DFT results

[r2SCAN ΔSCF on r2SCAN+rVV10 geometries] unpassivated silicon (100) in the p(2×2) tilted-dimer structure, surface Si atom (bonded to 3 Si, and to N of the adsorbate; 0.4 Å below the adsorbate-free surface's top heavy atom) beside intact adsorbed pyridine, θ = 0.85 nm⁻²: binding energy E_b of the silicon 2p3/2 level with respect to the vacuum level of the surface without adsorbates (calibrated to one measured line) = 104.94 eV, Si 2p3/2 relative binding energy (substrate line set to zero) = 0.70 eV, ΔBE_initial(Si 2p3/2) vs. substrate peak = 0.57 eV, screening component of the substrate-referenced silicon 2p3/2 binding-energy shift = 0.13 eV